compound & case & method & remark & result \\
\hline
O vacancy near the amorphous Al$_2$O$_3$/amorphous InGa$_3$Zn$_2$O$_8$ interface & 0.7 Å deep in the a-Al$_2$O$_3$ layer measured from interface 1, bonded to 3 Al & HSE & one site in one model; one charge is only metastable; a lower structure may be missing; this method missed its lab check & transition level above valence band of amorphous InGa3Zn2O8 (+2/+1) 4.56 eV; transition level below conduction band of amorphous InGa3Zn2O8 (+2/+1) -1.70 eV; transition level above valence band of amorphous Al2O3 (+2/+1) 4.29 eV; transition level below conduction band of amorphous Al2O3 (+2/+1) 1.15 eV; transition level above valence band of amorphous InGa3Zn2O8 (+2/0) 3.95 eV; transition level below conduction band of amorphous InGa3Zn2O8 (+2/0) -1.09 eV \\
an O vacancy near the interface of amorphous HfO2 on amorphous InGa3Zn2O8 & 0.7 Å into the amorphous InGa3Zn2O8 from interface 1, at a site bonded to 1 Ga + 1 Hf + 1 Zn & TASK & one site in one model; the glass itself may hold the carrier; a nearby site is lower; a lower state of another sort isn't counted; not converged with the cell's size; a lower structure may be missing; the same calculation in HSE06 missed its lab check & transition level above valence band of amorphous InGa3Zn2O8 (+2/0) 2.46 eV \\